Simulation summary

Task: estimate the LDA result for Ag2FeCuAs2O8 [P-4].
Answer: net moment 0.32 μB/atom

Task: estimate the PBEsol result for a (001) slab of Fe2Pt (film thickness ~11 Å).
Answer: net moment 1.97 μB/atom

Task: estimate the PBEsol result for the monoclinic Na3HoCl6 (001) surface [No. 14] (10.1 Å slab).
Answer: net moment 0.40 μB/atom

Q: What does LDA give for the (110) surface of TiFe2Si [Fm-3m] (4.0 Å film)?
A: The net moment is 0.34 μB/atom.

Q: What does r2SCAN give for the orthorhombic Al2VO5 (001) surface [No. 63] (14.3 Å slab)?
A: The net moment is 0.12 μB/atom.

Task: estimate the HISS result for the orthorhombic GdRhSi (110) surface [No. 62] (7.3 Å slab).
Answer: net moment 2.59 μB/atom

Q: What does r2SCAN give for the tetragonal TbRu2P2 (100) surface [No. 139] (6.0 Å slab)?
A: The net moment is 1.23 μB/atom.

Q: What does TASK give for trigonal NaTl2CrCl6 [No. 164]?
A: The net moment is 0.30 μB/atom.